* Na2Ba2UO2S4 (space group P-1): r²SCAN calculated smallest direct gap 1.459 eV
* C$_{15}$H$_{10}$O$_{2}$ (space group #2): DD-r²SCANH calculated band gap 3.49 eV
* Al10N8AsP (space group C222): PET-MAD-S 1.6 (machine-learned potential) bulk modulus 161 GPa
* HgPbF$_{6}$ (space group #148): LDA calculated band gap 1.46 eV
* SbSeCl (space group #186): QSGW calculated band gap 2.03 eV
* Be$_{4}$CdSnS$_{6}$ (space group #10): HSE12s (remark: doubtful: it relaxed to a cell whose proportions differ from the given one's by over 8%) calculated smallest direct gap 1.410 eV
* WRuNiSi$_{3}$ (space group #160): HSE calculated smallest direct gap 0.723 eV
* C$_{6}$H$_{2}$F$_{4}$O$_{2}$ (space group #14), biaxial ε$_{∥}$ = +1%, (010) plane: HSE06+D3(BJ) (remark: without LO-TO splitting) highest zone-center phonon 3513 cm-1
* Ga2Te5 (space group Cmc21), +1.6% uniaxial strain along [100], other dimensions held: r²SCAN+D3(BJ) energy relative to the unstrained cell 1.623 meV/atom, uniaxial stress, positive in tension 1.074 GPa
* SrCuTeO6 (space group P312): PBEsol+D3(BJ) (remark: doubtful: the run may have ended in a false, metastable or unconverged electronic or spin state) magnetic moment 0.00 μB/atom
* CaIn$_{2}$Pb (space group #123): HSE formation energy -0.35 eV/atom
* Ir$_{3}$Co (space group #139): LDA (remark: doubtful) volume 12.9 Å³/atom